Simulation summary

1. CGe3 (No. 164), on the lattice of Si3C: DFT (r2SCAN) (remark: without LO-TO splitting) highest optical phonon frequency at Γ 729 cm^-1
2. YNi4Sn (Cmmm): DFT (PBEsol) (remark: without LO-TO splitting) highest optical phonon frequency at Γ 318 cm^-1
3. Hf4Co (I4/m), at 6 GPa: DFT (r2SCAN) (remark: without LO-TO splitting) highest optical phonon frequency at Γ 175 cm^-1
4. iron arsenide sulfide (No. 14): DFT (r2SCAN) (remark: without LO-TO splitting) highest optical phonon frequency at Γ 454 cm^-1